Calculated properties

InGaZnO₄ in the amorphous state, O atom (bonded to 1 In and 2 Ga; 3.27 Å from the defect) at an O vacancy holding one H (charge +1; as H on metal; the missing O was bonded to 3 In and 1 Zn; nearest metals Zn at 1.9 Å, In at 2.0 Å, In at 2.4 Å, In at 2.4 Å and Ga at 3.5 Å) by HSE06 on r²SCAN geometries (remark: such values missed their lab check; a learned potential made the glass) => ¹⁷O QCC (C_Q) 4.36 MHz